Simulation summary

Q: What does PBE0-D3(BJ) give for gaseous [Ga(NH2)3]2?
A: The shortest center-to-ligand Ga-N distance is 1.849 angstrom, the longest center-to-ligand Ga-N distance is 2.004 angstrom, the IAO atomic charge at the Ga center is 1.03 e, the Bader partial charge on the Ga centre is 1.73 e and the distance between the two central atoms is 2.918 angstrom.

Task: estimate the DFT (r2SCAN) result for an ordered alloy formed by replacing 1 out of every 6 Ga atoms with Al in GaN [No. 186] (hexagonal wurtzite, P31m-symmetric Ga$_{5}$AlN$_{6}$ cell with no net charge, stretched along [0001], free of lateral and shear stress).
Answer: shortest Ga–N bond length at peak stress among bonds present in the unstrained crystal 1.95 angstrom, largest separation of initially neighbouring gallium and nitrogen atoms at the highest stress reached 2.23 angstrom, shortest Al–N bond length at peak stress among bonds present in the unstrained crystal 1.9 angstrom and largest separation of initially neighbouring aluminum and nitrogen atoms at the highest stress reached 2.12 angstrom

Q: What does PBE0-D3(BJ) give for gaseous Ga(NH2)(NMe2)2?
A: The shortest center-to-ligand Ga-N distance is 1.813 angstrom, the longest center-to-ligand Ga-N distance is 1.819 angstrom, the IAO atomic charge at the Ga center is 0.98 e and the Bader partial charge on the Ga centre is 1.68 e.